{"compound": "N at the transition state for diffusion into the stepped Rh(211) surface", "system": "1.4 N atoms/nm², between its most stable site up to 2.15 Å deep and that 2.15 to 4.3 Å deep", "method": "rev-vdW-DF2", "largest atomic displacement in the host lattice [Å]": 0.46, "E_strain(host) [eV]": 1.32}
{"compound": "F_ad on ScSi(010) (Sc termination)", "system": "axes c < a < b, 1.7 F atoms/nm², most stable site", "method": "rev-vdW-DF2", "largest atomic displacement in the host lattice [Å]": 0.30, "E_strain(host) [eV]": 0.56}